DFT results

AuCu3-type YTl<sub>3</sub> [No. 221] | r2SCAN + Boltzmann transport with electron-phonon scattering (remark: this method missed its lab check on Hall coefficients for a constant mean free path) | low-field ordinary Hall constant at 295 K (positive if hole-like) -2.57 ×10⁻¹⁰ m³/C | μ<sub>Hall</sub> (T = 295 K, e-ph scattering only) 15 cm² V⁻¹ s⁻¹
YCd<sub>3</sub> [No. 225], DFT-r2SCAN optimised crystal structure | LAK + Boltzmann transport with a constant mean free path (remark: the same calculation in r2SCAN missed its lab check) | low-field ordinary Hall constant at 295 K (positive if hole-like) -3.95 ×10⁻¹⁰ m³/C